| Formula | Space group | Case | Method | Result |
|---|---|---|---|---|
| Hf$_4$PdGa | P4/mcc, No. 124 | - | HSE06 hybrid DFT | D(E) averaged from about 0.4 eV below to about 0.4 eV above E$_F$ 0.792 states/eV per atom |
| Sn$_5$Ge$_7$ | P3, No. 143 | boron dopant on a germanium site (next to 4 Sn), substitution level 1/21 | r2SCAN meta-GGA | D(E) averaged from about 0.4 eV below to about 0.4 eV above E$_F$ 0.125 states/eV per atom |
| trigonal Al₆CoCu₂Rh | No. 156 | - | HSE06 hybrid DFT | D(E) averaged from about 0.4 eV below to about 0.4 eV above E$_F$ 0.233 states/eV per atom |
| Li2IrCl6 | R-3 | - | DFT-LDA | D(E) averaged from about 0.4 eV below to about 0.4 eV above E$_F$ 0.664 states/eV per atom; largest on-site spin moment 0.000 μ_B |